Simulation summary

RPBE//rev-vdW-DF2 predicts that CCHCC adsorbed on Ru(0001) (remark: the same calculation in rev-vdW-DF2 missed its lab check) has a formation energy (against CH4(g) and H2(g)) of 6.14 eV.

r²SCAN+rVV10//rev-vdW-DF2 predicts that MoCl$_{2}$ adsorbed on I-precovered Mo(110) with 6.2 I atoms per nm² (1.12 nm² cell) (remark: the same calculation in rev-vdW-DF2 missed its lab check on clean surfaces) has a formation energy (against Mo(s), HCl(g) and H2(g)) of -1.34 eV and a change in adsorption energy from the clean surface (positive if weaker) of 1.75 eV.